Crystal & Space group & System & Method & Remark & Result \\
\hline
(101)-oriented α-cristobalite SiO$_2$ with 4.9 × 10¹⁴ surface F atoms/cm² & - & C atom (bonded to 2 H, N and C; C-N 1.46 Å, C-C 1.53 Å; one of 3 alike) of intact adsorbed Hf(NEtMe)4, surface concentration Γ = 0.61 nm⁻² & r²SCAN ΔSCF on r²SCAN+rVV10 geometries & not checked against measurements & core-level C 1s binding-energy shift (relative to C bonded to 2 H, N and C in gaseous Hf(NEtMe)4) 0.52 eV; initial-state part of the C 1s shift (relative to C bonded to 2 H, N and C in gaseous Hf(NEtMe)4) 1.08 eV; final-state (screening) part of the C 1s shift (relative to C bonded to 2 H, N and C in gaseous Hf(NEtMe)4) -0.56 eV \\
CO$_2$* → CO* + O* on Ir(211) precovered with 9.1 × 10¹⁴ CO cm⁻² & - & lateral cell area: 1.09 nm² & RPBE//rev-vdW-DF2 & - & reverse activation barrier from the separately adsorbed products 0.65 eV; energy of the transition state relative to the gas-phase reactant 2.18 eV \\
layered perovskite Sr$_4$Ti$_3$O$_{10}$ (Ruddlesden-Popper) with 1 La and 1 Na in place of Sr for every 2 formula units & - & lowest-energy arrangement found, stress-free, space group P1, axes of the ideal Ruddlesden-Popper cell with a ≤ b & DFT-PBEsol & not checked against measurements; the Ruddlesden-Popper cell can't hold tilts that may lower it; the cell is polar, so this may be a frozen ferroelectric's response; includes local shifts around the defects & ionic polarization from formal charges 5.1 μC/cm² \\
alpha-aluminium oxide & - & hafnium-hydrogen pair (Hf$_{\mathrm{Al}}$–H$_{\mathrm{i}}$), total spin moment of 0 μB in the 0 charge state and 1 μB in the -1 charge state & DD-r²SCAN & such barriers missed their lab check, and real ones can be far lower & Marcus capture barrier (electron capture at charge 0) 0.03 eV \\
Al(CH$_3$)$_3$(ads) → Al(CH$_3$)$_2$(ads) + CH$_3$(ads) on Cl-covered Ru(0001), initial Cl coverage 5.9 atoms nm⁻² & - & lateral cell area: 1.02 nm² & RPBE//rev-vdW-DF2 & - & energy of the transition state relative to the gas-phase reactant 0.61 eV \\
CdSe:Al (wurtzite, P63mc) with Al_Cd on 6.25% of the Cd sublattice, 1.1×10²¹ cm⁻³ & - & periodic doping, neutral charge state, lattice vectors held at pristine r2SCAN+rVV10 values, SOC off & LAK on r²SCAN geometries & the same calculation in HSE06 missed its lab check & optical effective mass along c (undoped host with as many electrons in rigid bands) 0.451 m_e; optical effective mass perpendicular to c (undoped host with as many electrons in rigid bands) 0.482 m_e \\
cubic cobalt disilicide & Fm$\bar{3}$m & fluorine at an interstitial site, most stable site, F next to 2 Si, host Co displaced off the lattice sites & DFT (r2SCAN) & rough, from a coarse k-mesh & relaxation volume 10.8 Å³ \\
substitutional Pd at a site 2.4 Å below the Al(111) surface & - & - & rev-vdW-DF2 & - & height of Pd above the clean surface's top atoms -2.40 Å; displacement of Pd from the lattice site 0.01 Å; distance from Pd to the nearest Al 2.80 Å; Bader charge of Pd -1.57 e; largest displacement of a host atom 0.07 Å \\
tetragonal MgSe$_2$Zn & P$\bar{4}$m2 & gold at an interstitial site, atomically ordered alloy, each species in equilibrium with its pure elemental phase & hybrid DFT (HSE06) & a lower state may be missing; not checked against measurements & formation energy with Fermi level in mid gap 1.71 eV; most stable charge with Fermi level in mid gap 1 e; formation energy with Fermi level at valence band top (charge +1) 0.24 eV; formation energy with Fermi level at valence band top (charge -1) 5.22 eV \\
single Sb atom adsorbed on the distorted bare (100) surface of cubic TaN & - & - & rev-vdW-DF2 & a soft, vacancy-free slab, unlike the real crystal & distance to the nearest N atom (at its lowest site) 2.27 Å; height above the clean surface's outermost atom (at its lowest site) 1.75 Å; Bader charge (at its lowest site) -0.19 e; magnitude of its Hirshfeld spin moment (at its lowest site) 0.00 μB \\
(0001)-oriented wurtzite Al$_{0.67}$Sc$_{0.33}$N between short-circuited titanium-terminated TiN(111) electrodes & - & 8 cation planes thick, ordered alloy with zigzag chains of the rarer cation, rock-salt TiN strained to fit the film, abrupt single-domain model, polarized from bottom to top, with one N vacancy in the layer of cation plane 6 from the bottom, one per 55 Å², neutral cell, planes counted from the interface that the polarization points away from & r²SCAN+rVV10 & not checked against measurements; the electrode is strained by up to 5.6% & density of states at the Fermi level in cation plane 7 0.0042 per eV per cation; density of states at the Fermi level in cation plane 8 0.015 per eV per cation \\
bare Ti(0001) substrate & - & ordered monolayer of the amine C4H11N (R-NH2 → RNH2*, R = butyl), areal density 4.49 nm⁻², 1-molecule supercell & r²SCAN+rVV10 on rev-vdW-DF2 geometries & this kind of calculation missed its lab check; r2SCAN+rVV10's magnetism here may be an artefact; such changes were mostly too negative; without spin, though the layer may be magnetic & change in work function on coating -2.91 eV \\